Computed values

compound; system; method; remark; result
reaction Cu(dmap)* → Cu(CH3N(CH3)CH2C(CH3)O)* + H* on Al-terminated θ-CuAl2(001); dmap: 1-dimethylamino-2-propoxide; r2SCAN+rVV10//rev-vdW-DF2; "the same calculation in rev-vdW-DF2 missed its lab check; the barrier may be too low, as DFT didn't follow the whole path"; intrinsic activation energy of the surface step, from the adsorbed reactant 1.90 eV
reaction AlH(Me-amd)* → Al(Me-amd)* + H* on Al/Rh-terminated RhAl(110); Me-amd: N,N'-dimethylacetamidinate; r2SCAN+rVV10//rev-vdW-DF2; the same calculation in rev-vdW-DF2 missed its lab check; intrinsic activation energy of the surface step, from the adsorbed reactant 0.06 eV
AlF2(a) → AlF(a) + F(a) on the Mo(111) facet; -; RPBE//rev-vdW-DF2; -; intrinsic activation energy of the surface step, from the adsorbed reactant 0.50 eV
N(CH3)2(a) → CH3NCH2(a) + H(a) on the Cu(111) facet; -; optB88-vdW//rev-vdW-DF2; the same calculation in rev-vdW-DF2 missed its lab check; intrinsic activation energy of the surface step, from the adsorbed reactant 1.05 eV
NH2* → NH* + H* step on an Ru(0001) surface pre-dosed with 5.9 NH per nm²; surface cell area 1.02 nm²; rev-vdW-DF2; "this method missed its lab check on clean surfaces' barriers; the layer rearranges into a lower form than its reference; counts from the reactant's rearranged layer"; intrinsic activation energy of the surface step, from the adsorbed reactant 0.94 eV
the reaction Ta(Cp)* → Ta(cyclo[CCHCHCHCH])* + H* on Al-terminated Al3Ta(110); -; r2SCAN+rVV10//rev-vdW-DF2; the same calculation in rev-vdW-DF2 missed its lab check; intrinsic activation energy of the surface step, from the adsorbed reactant 1.92 eV
decomposition of surface-bound CN to atomic C and N on the silicon-terminated (111) facet of CoSi2; -; rev-vdW-DF2; "this method missed its lab check; a much lower path may exist"; intrinsic activation energy of the surface step, from the adsorbed reactant 2.29 eV
reaction CHNH2* → NH2* + CH* on Si/Ti-terminated C54-TiSi2(131) (axes a < b < c); -; r2SCAN+rVV10//rev-vdW-DF2; the same calculation in rev-vdW-DF2 missed its lab check; intrinsic activation energy of the surface step, from the adsorbed reactant 0.83 eV
RhCl(PF3)(a) → Rh(PF3)(a) + Cl(a) on the Rh(211) facet; -; r2SCAN+rVV10//rev-vdW-DF2; "the same calculation in rev-vdW-DF2 missed its lab check; the slab's lower magnetic state isn't used"; intrinsic activation energy of the surface step, from the adsorbed reactant 0.01 eV
the reaction CH2CHCH* → CHCHCH* + H* on Si-terminated NiSi2(111); -; RPBE//rev-vdW-DF2; -; intrinsic activation energy of the surface step, from the adsorbed reactant 1.34 eV
elementary step SiH2N(CH3)2* + * → N(CH3)2* + SiH2* on Si-terminated Mo3Si(110); -; optB88-vdW//rev-vdW-DF2; "the same calculation in rev-vdW-DF2 missed its lab check; further bonds break past the saddle"; intrinsic activation energy of the surface step, from the adsorbed reactant 0.87 eV
CH3N_ad → CH2N_ad + H_ad on δ-Ni2Si (100) (Ni-terminated, axes b < a < c); -; optB88-vdW//rev-vdW-DF2; the same calculation in rev-vdW-DF2 missed its lab check; intrinsic activation energy of the surface step, from the adsorbed reactant 0.79 eV
dissociation of adsorbed TaBr2 into TaBr* and Br* on Si-terminated TaSi2(10-12); -; optB88-vdW//rev-vdW-DF2; the same calculation in rev-vdW-DF2 missed its lab check; intrinsic activation energy of the surface step, from the adsorbed reactant 0.23 eV
CHC(a) → C2(a) + H(a) on the W(110) facet; -; rev-vdW-DF2; this method missed its lab check; intrinsic activation energy of the surface step, from the adsorbed reactant 1.00 eV
elementary step Al(N(CH3)2)2(Me-amd)* → Al(N(CH3)2)(Me-amd)* + N(CH3)2* over Al3Sc(111) with mixed Al/Sc termination; Me-amd: N,N'-dimethylacetamidinate; optB88-vdW//rev-vdW-DF2; "the same calculation in rev-vdW-DF2 missed its lab check; the barrier may be too low, as DFT didn't follow the whole path"; "intrinsic activation energy of the surface step, from the adsorbed reactant 0.38 eV; saddle-point energy with respect to the gaseous reactant -1.56 eV"
the reaction cyclo[C(CCH2)CCHCHCH]* → cyclo[C(CCH)CCHCHCH]* + H* on Al/Ni-terminated NiAl(110); -; RPBE//rev-vdW-DF2; -; intrinsic activation energy of the surface step, from the adsorbed reactant 0.89 eV